First-principles data

FeGe2 (I4/mcm) | r²SCAN | lattice constant a 5.925 Å | lattice constant c 4.911 Å [lab value: a = 5.911, c = 4.951 Å (CuAl2 type)]
Co2B (I4/mcm), Mg substituting for Co, 1 in 16 | PBEsol | density of states within about 0.4 eV of the Fermi level 0.994 states/eV per atom | spin polarisation near the Fermi level -41.30 % | net spin moment of the cell 12.07 μB | largest spin moment on one atom 1.224 μB
Hf₆FeGe₂ (P31m) | r²SCAN | density of states within about 0.4 eV of the Fermi level 0.919 states/eV per atom
La₂Ir₃PtSn₄ (P4̄m2), neutral La-site vacancy (VLa), calculated in a cell of 30 atoms | HSE06 | density of states within about 0.4 eV of the Fermi level 0.543 states/eV per atom